{"formula": "GaInO₄Zn", "sg": "R3m", "case": "W substitutional on Zn (W_Zn), ordered model, charge +4, no free-carrier scattering, averaged over directions", "xc": "PBEsol (partly with r²SCAN force constants) + T-matrix and Boltzmann transport", "remark": "the same calculation in r2SCAN missed its lab check on dopants that give free carriers; the defect's scattering is probably a little low; the real, disordered material conducts heat much less well", "defect concentration for a 10% reduction in lattice thermal conductivity at 300 K [per cm³]": 1e+19, "defect concentration for a 50% reduction in lattice thermal conductivity at 300 K [per cm³]": 2.1e+20}
{"formula": "4H-CSi", "sg": "P6₃mc", "case": "O substitutional on C (O_C), 4H polytype, hexagonal (h) C site, charge +1, 1 unpaired electron, no free-carrier scattering, averaged over directions", "xc": "PBEsol (partly with r²SCAN force constants) + T-matrix and Boltzmann transport", "remark": "the same calculation in r2SCAN missed its lab check on dopants that give free carriers; the defect's scattering is probably a little low; leaves out scattering by the defect's spin or reorientation; from a small supercell, whose images affect the defect strongly", "defect concentration for a 10% reduction in lattice thermal conductivity at 300 K [per cm³]": 3.3e+18, "defect concentration for a 50% reduction in lattice thermal conductivity at 300 K [per cm³]": 6.1e+19}
{"formula": "α-Al₂O₃", "sg": "R3̄c", "case": "Sb substitutional on Al (Sb_Al), charge -2, Sb relaxed off the site, no free-carrier scattering, averaged over directions", "xc": "r²SCAN + T-matrix and Boltzmann transport", "remark": "this method missed its lab check on dopants that give free carriers; the defect's scattering is probably a little low; may not be converged in the phonon mesh; the change in the bonds probably reaches beyond the atoms calculated", "defect concentration for a 10% reduction in lattice thermal conductivity at 300 K [per cm³]": 1.1e+19, "defect concentration for a 50% reduction in lattice thermal conductivity at 300 K [per cm³]": 1.7e+20}
{"formula": "cubic BAs", "sg": "F-43m", "case": "interstitial C, charge +1, 1 unpaired electron, no free-carrier scattering", "xc": "PBEsol (partly with r²SCAN force constants) + T-matrix and Boltzmann transport", "remark": "the same calculation in r2SCAN missed its lab check on dopants that give free carriers; leaves out scattering by the defect's spin or reorientation; from a small supercell, whose images affect the defect strongly", "defect concentration for a 10% reduction in lattice thermal conductivity at 300 K [per cm³]": 6.9e+17, "defect concentration for a 50% reduction in lattice thermal conductivity at 300 K [per cm³]": 7.3e+18}
{"formula": "Ge", "case": "substitutional Se dopant (Se_Ge), charge +1, 1 unpaired electron, no free-carrier scattering", "xc": "PBEsol (partly with r²SCAN force constants) + T-matrix and Boltzmann transport", "remark": "the same calculation in r2SCAN missed its lab check on dopants that give free carriers; leaves out scattering by the defect's spin or reorientation; from a small supercell, whose images affect the defect strongly; the host's gap nearly or wholly closes in this functional; sensitive to a small gap between the defect's levels", "defect concentration for a 10% reduction in lattice thermal conductivity at 300 K [per cm³]": 2e+19, "defect concentration for a 50% reduction in lattice thermal conductivity at 300 K [per cm³]": 3.1e+20}
{"formula": "AsGa", "case": "Li interstitial (Liᵢ), charge +1, no free-carrier scattering", "xc": "HSE06 (partly with r²SCAN force constants) + T-matrix and Boltzmann transport", "remark": "the same calculation in r2SCAN missed its lab check on dopants that give free carriers; the defect's scattering is probably a little low", "defect concentration for a 10% reduction in lattice thermal conductivity at 300 K [per cm³]": 5.1e+19}
{"formula": "C", "sg": "Fd-3m", "case": "Pd on C's site, charge +2, no free-carrier scattering", "xc": "r²SCAN + T-matrix and Boltzmann transport", "remark": "this method missed its lab check on dopants that give free carriers", "defect concentration for a 10% reduction in lattice thermal conductivity at 300 K [per cm³]": 1.6e+18, "defect concentration for a 50% reduction in lattice thermal conductivity at 300 K [per cm³]": 2.2e+19}
{"formula": "monoclinic Ga₂O₃", "case": "As substitutional on O (As_O), threefold (two tetrahedral Ga neighbors) O site, charge -1, As relaxed off the site, no free-carrier scattering, averaged over directions", "xc": "HSE06 (partly with r²SCAN force constants) + T-matrix and Boltzmann transport", "remark": "the same calculation in r2SCAN missed its lab check on dopants that give free carriers; the defect's scattering is probably a little low", "defect concentration for a 10% reduction in lattice thermal conductivity at 300 K [per cm³]": 2.9e+19, "defect concentration for a 50% reduction in lattice thermal conductivity at 300 K [per cm³]": 4.8e+20}